DFT results

In0.625Ga0.375As/In0.3125Ga0.6875As heterostructure, pseudomorphic on InP(001) / HSE06 + SOC / conduction-band edge of In0.3125Ga0.6875As above that of In0.625Ga0.375As: 0.0909 eV / valence-band edge of In0.625Ga0.375As above that of In0.3125Ga0.6875As: -0.0378 eV / calculated energy gap of In0.625Ga0.375As: 0.536 eV / calculated energy gap of In0.3125Ga0.6875As: 0.589 eV
Si/Si0.875Sn0.125 heterostructure, pseudomorphic on Si0.6875Ge0.3125(001) / HSE06 + SOC / conduction-band edge of Si0.875Sn0.125 above that of Si: 0.164 eV / valence-band edge of Si above that of Si0.875Sn0.125: -0.330 eV / calculated energy gap of Si: 0.918 eV / calculated energy gap of Si0.875Sn0.125: 0.752 eV
AlAs0.5625Sb0.4375/GaAs0.5Sb0.5 heterostructure, pseudomorphic on GaAs0.5Sb0.5(001) / HSE06 + SOC / conduction-band edge of GaAs0.5Sb0.5 above that of AlAs0.5625Sb0.4375: -0.306 eV / valence-band edge of AlAs0.5625Sb0.4375 above that of GaAs0.5Sb0.5: -0.494 eV / calculated energy gap of AlAs0.5625Sb0.4375: 1.55 eV / calculated energy gap of GaAs0.5Sb0.5: 0.754 eV
GaSb/In0.75Al0.25As0.5Sb0.5 on GaSb(001) / HSE06 + SOC / conduction-band edge of In0.75Al0.25As0.5Sb0.5 above that of GaSb: -0.320 eV / valence-band edge of GaSb above that of In0.75Al0.25As0.5Sb0.5: 0.288 eV / calculated energy gap of GaSb: 0.589 eV / calculated energy gap of In0.75Al0.25As0.5Sb0.5: 0.558 eV
CdS0.75Te0.25/In0.5Al0.1875Ga0.3125As0.5625P0.4375 on InP(110) / HSE06 + SOC (remark: this method failed a lab check: barrier for electrons) / conduction-band edge of In0.5Al0.1875Ga0.3125As0.5625P0.4375 above that of CdS0.75Te0.25: 0.216 eV
In0.375Al0.625Sb/In0.875Ga0.125Sb heterostructure, pseudomorphic on InAs0.1875Sb0.8125(001) / HSE06 + SOC / conduction-band edge of In0.875Ga0.125Sb above that of In0.375Al0.625Sb: -0.702 eV / valence-band edge of In0.375Al0.625Sb above that of In0.875Ga0.125Sb: -0.203 eV / calculated energy gap of In0.375Al0.625Sb: 0.966 eV / calculated energy gap of In0.875Ga0.125Sb: 0.0600 eV
Al0.125Ga0.875Sb/In0.4375Al0.5625As heterostructure, pseudomorphic on AlAs0.5Sb0.5(001) / HSE06 + SOC / conduction-band edge of In0.4375Al0.5625As above that of Al0.125Ga0.875Sb: -0.343 eV / valence-band edge of Al0.125Ga0.875Sb above that of In0.4375Al0.5625As: 1.06 eV / calculated energy gap of Al0.125Ga0.875Sb: 0.752 eV / calculated energy gap of In0.4375Al0.5625As: 1.47 eV
Zn0.875Cd0.125Se/Zn0.75Mg0.25Se on Zn0.875Cd0.125Se(001) / HSE06 + SOC / conduction-band edge of Zn0.75Mg0.25Se above that of Zn0.875Cd0.125Se: 0.178 eV / valence-band edge of Zn0.875Cd0.125Se above that of Zn0.75Mg0.25Se: 0.222 eV / calculated energy gap of Zn0.875Cd0.125Se: 2.14 eV / calculated energy gap of Zn0.75Mg0.25Se: 2.54 eV
Al0.875Ga0.125P/Al0.25Ga0.75P heterostructure, pseudomorphic on AlP(110) / HSE06 + SOC / conduction-band edge of Al0.25Ga0.75P above that of Al0.875Ga0.125P: 0.375 eV / valence-band edge of Al0.875Ga0.125P above that of Al0.25Ga0.75P: -0.392 eV / calculated energy gap of Al0.875Ga0.125P: 2.24 eV / calculated energy gap of Al0.25Ga0.75P: 2.23 eV
InAs/Al0.6875Ga0.3125P0.0625Sb0.9375 heterostructure, pseudomorphic on InAs(001) / HSE06 + SOC / conduction-band edge of Al0.6875Ga0.3125P0.0625Sb0.9375 above that of InAs: 1.38 eV / valence-band edge of InAs above that of Al0.6875Ga0.3125P0.0625Sb0.9375: -0.307 eV / calculated energy gap of InAs: 0.300 eV / calculated energy gap of Al0.6875Ga0.3125P0.0625Sb0.9375: 1.37 eV
β-Al0.75Ga1.25O3/β-Al1.25In0.25Ga0.5O3 heterostructure, pseudomorphic on β-Ga2O3(−201) / a dielectric-dependent hybrid + SOC / conduction-band edge of β-Al1.25In0.25Ga0.5O3 above that of β-Al0.75Ga1.25O3: 0.205 eV / calculated energy gap of β-Al0.75Ga1.25O3: 5.73 eV / calculated energy gap of β-Al1.25In0.25Ga0.5O3: 5.96 eV
GaSb/AlAs0.125Sb0.875 heterostructure, pseudomorphic on InAs(001) / HSE06 + SOC / conduction-band edge of AlAs0.125Sb0.875 above that of GaSb: 0.365 eV / valence-band edge of GaSb above that of AlAs0.125Sb0.875: 0.522 eV / calculated energy gap of GaSb: 0.610 eV / calculated energy gap of AlAs0.125Sb0.875: 1.50 eV
In0.875Ga0.125As/In0.9375Ga0.0625As0.75P0.25 heterostructure, pseudomorphic on InAs0.625P0.375(001) / HSE06 + SOC / conduction-band edge of In0.9375Ga0.0625As0.75P0.25 above that of In0.875Ga0.125As: 0.111 eV / valence-band edge of In0.875Ga0.125As above that of In0.9375Ga0.0625As0.75P0.25: 0.103 eV / calculated energy gap of In0.875Ga0.125As: 0.348 eV / calculated energy gap of In0.9375Ga0.0625As0.75P0.25: 0.562 eV
Ge/Cd0.125Mg0.875S heterostructure, pseudomorphic on Ge(110) / HSE06 + SOC (remark: this method failed a lab check: barrier for electrons) / conduction-band edge of Cd0.125Mg0.875S above that of Ge: 0.350 eV
InP/In0.5625Ga0.4375As0.8125P0.1875 heterostructure, pseudomorphic on In0.5625Ga0.4375As0.8125P0.1875(001) / HSE06 + SOC / conduction-band edge of In0.5625Ga0.4375As0.8125P0.1875 above that of InP: -0.220 eV / valence-band edge of InP above that of In0.5625Ga0.4375As0.8125P0.1875: -0.357 eV / calculated energy gap of InP: 1.39 eV / calculated energy gap of In0.5625Ga0.4375As0.8125P0.1875: 0.815 eV
Al0.75Ga0.25As/Al0.25Ga0.75As0.625Sb0.375 heterostructure, pseudomorphic on GaAs(001) / HSE06 + SOC / conduction-band edge of Al0.25Ga0.75As0.625Sb0.375 above that of Al0.75Ga0.25As: 0.0896 eV / valence-band edge of Al0.75Ga0.25As above that of Al0.25Ga0.75As0.625Sb0.375: -0.871 eV / calculated energy gap of Al0.75Ga0.25As: 1.96 eV / calculated energy gap of Al0.25Ga0.75As0.625Sb0.375: 1.18 eV